r2SCAN gives Ca2Rh5AgB2 (space group P4/mbm) an electrons per atom (filled shells, Rh 4d) of 8.5, a band centre from the Fermi level (filled shells, Rh 4d) of -2.41 eV, an electrons per atom (filled shells, Ag 4d) of 9.8, a band centre from the Fermi level (filled shells, Ag 4d) of -4.46 eV, an electrons per atom (filled shells, B 2p) of 2.4 and a band centre from the Fermi level (filled shells, B 2p) of -4.13 eV.
r2SCAN+U gives CaNiGe2O6 (space group P2_1/c) an electrons per atom (filled shells, O 2p) of 5.1 and a band centre from the valence band top (filled shells, O 2p) of -3.11 eV.
r2SCAN+rVV10 predicts that Al3Te3I (space group Pnma) has an electrons per atom (filled shells, Al 3p) of 1.9, an electrons per atom (filled shells, Te 5s) of 1.7, a band centre from the valence band top (filled shells, Te 5s) of -10.81 eV, an electrons per atom (filled shells, Te 5p) of 4.3, a band centre from the valence band top (filled shells, Te 5p) of -2.39 eV and an electrons per atom (filled shells, I 5p) of 5.3.
r2SCAN predicts that In2Mo15Se19 (space group R-3c) has an electrons per atom (filled shells, In 5s) of 1.9, a band centre from the Fermi level (filled shells, In 5s) of -3.52 eV, an electrons per atom (filled shells, In 5p) of 0.9, an electrons per atom (filled shells, Mo 4d) of 5.2, a band centre from the Fermi level (filled shells, Mo 4d) of -2.41 eV and an electrons per atom (filled shells, Se 4p) of 4.4.
r2SCAN gives Pd15Zn4Bi (space group P4/mmm) an electrons per atom (filled shells, Bi 6p) of 2.9 and a band centre from the Fermi level (filled shells, Bi 6p) of -4.54 eV.
r2SCAN predicts that Ni3Cu2Si2 (space group R-3m) has an electrons per atom (filled shells, Ni 3d) of 8.9, a band centre from the Fermi level (filled shells, Ni 3d) of -2.39 eV, an electrons per atom (filled shells, Cu 3d) of 9.7, a band centre from the Fermi level (filled shells, Cu 3d) of -3.09 eV, an electrons per atom (filled shells, Si 3p) of 3.2 and a band centre from the Fermi level (filled shells, Si 3p) of -4.60 eV.
r2SCAN gives CsGeF5 (space group Imma) an electrons per atom (filled shells, F 2p) of 5.6 and a band centre from the valence band top (filled shells, F 2p) of -1.71 eV.
r2SCAN+U gives quadruple perovskite DyCu3Fe4O12 an electrons per atom (filled shells, O 2p) of 5.0 and a band centre from the valence band top (filled shells, O 2p) of -3.04 eV.
r2SCAN predicts that Mg3RhAg2In3 (space group P-62m) has an electrons per atom (filled shells, In 5p) of 2.7 and a band centre from the Fermi level (filled shells, In 5p) of -3.08 eV.
r2SCAN predicts that Ti2Pt9Sb (space group P4/mmm) has an electrons per atom (filled shells, Sb 5p) of 3.2 and a band centre from the Fermi level (filled shells, Sb 5p) of -5.72 eV.
r2SCAN gives Mg2PdCuGa4 (space group Amm2) an electrons per atom (filled shells, Ga 4p) of 2.6 and a band centre from the Fermi level (filled shells, Ga 4p) of -3.55 eV.
r2SCAN predicts that Bi2SiO5 (space group Cmc2_1) has an electrons per atom (filled shells, O 2p) of 5.1 and a band centre from the valence band top (filled shells, O 2p) of -2.73 eV.
r2SCAN predicts that CeNiRhSi2 (space group P4/nmm) has an electrons per atom (filled shells, Ce 5d) of 2.5, a band centre from the Fermi level (filled shells, Ce 5d) of -2.96 eV, an electrons per atom (filled shells, Ce 4f) of 1.1, a band centre from the Fermi level (filled shells, Ce 4f) of -0.63 eV, an electrons per atom (filled shells, Ni 3d) of 8.8 and a band centre from the Fermi level (filled shells, Ni 3d) of -2.50 eV.
r2SCAN predicts that Ag3NpS4 (space group P2/c) has an electrons per atom (filled shells, Ag 4d) of 9.8, a band centre from the Fermi level (filled shells, Ag 4d) of -3.59 eV, an electrons per atom (filled shells, Np 6d) of 2.3, an electrons per atom (filled shells, Np 5f) of 4.0, a band centre from the Fermi level (filled shells, Np 5f) of -1.05 eV and an electrons per atom (filled shells, S 3p) of 4.7.
r2SCAN gives Sc6Ge2P3Se (space group C2/m) an electrons per atom (filled shells, P 3p) of 4.1, a band centre from the Fermi level (filled shells, P 3p) of -2.76 eV, an electrons per atom (filled shells, Se 4p) of 4.7 and a band centre from the Fermi level (filled shells, Se 4p) of -4.13 eV.
r2SCAN gives CoSc7Cl12 (space group R-3) an electrons per atom (filled shells, Co 3d) of 7.8, a band centre from the valence band top (filled shells, Co 3d) of -1.99 eV, an electrons per atom (filled shells, Sc 3d) of 1.7, a band centre from the valence band top (filled shells, Sc 3d) of -2.70 eV, an electrons per atom (filled shells, Cl 3p) of 5.5 and a band centre from the valence band top (filled shells, Cl 3p) of -5.64 eV.